Calculated properties

With DFT-LDA, we obtain for V_Te⁰ (site 3 of 5) in Cu₄GaTe₅ [Cm, #8] (30-atom host supercell, chemical potentials taken from the elemental phases) (remark: doubtful: it includes the strain energy of another functional's geometry) a formation energy of 1.69 eV. Calculations on V_S⁰ (next to 1 Cd and 3 Zn) in Cd₂Zn₃S₂Te₃ [R3m, #160] (30-atom host supercell, chemical potentials taken from the elemental phases) with DFT (PBEsol) yield a formation energy of 2.50 eV. Calculations on a neutral Zn vacancy (site 2 of 4) in ScHf3Zn8 [P3m1] (36-atom cell, from the pure elements) with DFT (PBEsol) yield a formation energy of 2.07 eV. Calculations on a neutral La interstitial in La2RhNi3Si4 [P-4m2] (30-atom cell, from the pure elements) with HSE06 hybrid DFT (remark: doubtful: it includes the strain energy of another functional's geometry) yield a formation energy of 4.63 eV. Calculations on a neutral Pd interstitial in CaPd2Au10 [P-1] (26-atom cell, from the pure elements) with SevenNet-0 (machine-learned potential) yield a formation energy of 0.64 eV. With PET-MAD-S 1.6 (machine-learned potential), we obtain for V_Mg⁰ (13-fold site) in Mg₅Rh₂Pt [Pbam, #55] (32-atom host supercell, chemical potentials taken from the elemental phases) a formation energy of 2.53 eV. Calculations on V_Se⁰ (site 1 of 5) in NbW₃Se₅Te₃ [P3m1, #156] (36-atom host supercell, chemical potentials taken from the elemental phases) with r2SCAN+rVV10 yield a formation energy of 3.52 eV. With DFT (PBEsol), we obtain for Pᵢ⁰ in Ga₈P₇As [Fmm2, #42] (32-atom host supercell, chemical potentials taken from the elemental phases) (remark: doubtful) a formation energy of 3.39 eV. Calculations on Na_Al⁰ in Na₂H₄AlO₄Cl [P4/nmm, #129] (48-atom host supercell, chemical potentials taken from the elemental phases) with DFT (PBEsol) yield a formation energy of 9.14 eV. Calculations on Pd_Br⁰ (site 2 of 2) in Ba₄PtPdBr₂ [P2/m, #10] (32-atom host supercell, chemical potentials taken from the elemental phases) with PET-OMAD-S (machine-learned potential) yield a formation energy of 3.07 eV. With WC, we obtain for a neutral Y vacancy (site 4 of 4) in Y4Al2O9 [P21/c] (60-atom cell, from the pure elements) (remark: doubtful: it includes the strain energy of another functional's geometry) a formation energy of 14.63 eV. Calculations on Cr_Ti⁰ in Cr₂TiHf₂N₅ [R3̄m, #166] (40-atom host supercell, chemical potentials taken from the elemental phases) with DFT (PBEsol) yield a formation energy of 2.89 eV. With SCAN, we obtain for Au_Sc⁰ in MgScAu₂Si₂ [P6̄m2, #187] (24-atom host supercell, chemical potentials taken from the elemental phases) (remark: doubtful: it includes the strain energy of another functional's geometry) a formation energy of 3.21 eV. With r2SCAN+D4+SOC, we obtain for Al_La⁰ (next to 2 Al, 6 Ga and 4 La) in La₃Ga₃Al [P1̄, #2] (28-atom host supercell, chemical potentials taken from the elemental phases) (remark: doubtful: it includes the strain energy of another functional's geometry) a formation energy of 1.37 eV. With DFT (PBEsol), we obtain for a neutral Sn vacancy in Ca3AuSn3Ge2 [P31m] (27-atom cell, from the pure elements) a formation energy of 0.72 eV. With r2SCAN+D3(BJ)-ATM, we obtain for a neutral H vacancy in RbGaBiH [P3m1] (36-atom cell, from the pure elements) a formation energy of 0.74 eV. With r2SCAN meta-GGA, we obtain for V_Y⁰ in Y₂Ir₄RhB₄ [Fmmm, #69] (33-atom host supercell, chemical potentials taken from the elemental phases) a formation energy of 3.19 eV. Calculations on V_S⁰ (site 1 of 5) in W₃MoS₅Te₃ [P3m1, #156] (36-atom host supercell, chemical potentials taken from the elemental phases) with MS1 (remark: doubtful: it includes the strain energy of another functional's geometry) yield a formation energy of 3.40 eV. Calculations on Nᵢ⁰ in Rh₂CuGe [Fm3̄m, #225] (32-atom host supercell, chemical potentials taken from the elemental phases) with TPSS (remark: doubtful: it includes the strain energy of another functional's geometry) yield a formation energy of 3.51 eV. With HSE06 hybrid DFT, we obtain for Ti_Pd⁰ (next to 8 Pd and 4 Ti) in TiPd₆In [P4/mmm, #123] (32-atom host supercell, chemical potentials taken from the elemental phases) (remark: doubtful: it includes the strain energy of another functional's geometry) a formation energy of 0.19 eV. With r2SCAN+rVV10, we obtain for Nᵢ⁰ in Ca₂Au₃InAl₄ [P4̄m2, #115] (30-atom host supercell, chemical potentials taken from the elemental phases) a formation energy of -0.55 eV. Calculations on Cᵢ⁰ in Ge₆C [R3m, #160] (42-atom simulation cell, C-rich chemical potentials) with MACE-MPA-0 (machine-learned potential) yield a formation energy of 0.75 eV. With SevenNet-0 (machine-learned potential), we obtain for a neutral Mo vacancy (next to 8 Mo) in Ta3Mo5 [Im-3m] (32-atom cell, Mo-rich) a formation energy of 3.10 eV. With r2SCAN+rVV10, we obtain for a neutral Ag vacancy in Co5NiAgCu [P2] (32-atom cell, from the pure elements) (remark: doubtful: it includes the strain energy of another functional's geometry) a formation energy of 0.73 eV. Calculations on Ta_Mo⁰ in Ta₇Mo [P1̄, #2] (32-atom simulation cell, Ta-rich chemical potentials) with PET-MAD-S 1.6 (machine-learned potential) yield a formation energy of 0.00 eV. Calculations on V_Sn⁰ (site 2 of 5) in Au₄AgCu₂Sn₅ [P3m1, #156] (36-atom host supercell, chemical potentials taken from the elemental phases) with HSE06 hybrid DFT (remark: doubtful: it includes the strain energy of another functional's geometry) yield a formation energy of 0.98 eV. With DFT (PBEsol), we obtain for Ag_In⁰ (next to 3 Ag and 6 In) in Au₃Ag₃In₂ [P3m1, #156] (32-atom host supercell, chemical potentials taken from the elemental phases) (remark: doubtful) a formation energy of -0.51 eV. Calculations on a neutral P vacancy in Y2InP [R-3m] (28-atom cell, from the pure elements) with r2SCAN meta-GGA yield a formation energy of 4.18 eV. With DFT (PBEsol), we obtain for Ag_Ti⁰ in TiRuAgAl [I4̄m2, #119] (36-atom host supercell, chemical potentials taken from the elemental phases) a formation energy of 0.54 eV. With HSE06 hybrid DFT, we obtain for Scᵢ⁰ in MgSc₂HfO₆ [R3, #146] (40-atom host supercell, chemical potentials taken from the elemental phases) (remark: doubtful: it includes the strain energy of another functional's geometry) a formation energy of 4.18 eV. Calculations on V_K⁰ (6-fold site) in K₂N₂O₅ [P1, #1] (54-atom host supercell, chemical potentials taken from the elemental phases) with DFT-LDA (remark: doubtful: it includes the strain energy of another functional's geometry) yield a formation energy of 4.38 eV. Calculations on V_Y⁰ (12-fold site) in Y₆RuSb₂ [P6̄2m, #189] (27-atom host supercell, chemical potentials taken from the elemental phases) with vdW-DF (remark: doubtful: it includes the strain energy of another functional's geometry) yield a formation energy of 1.70 eV.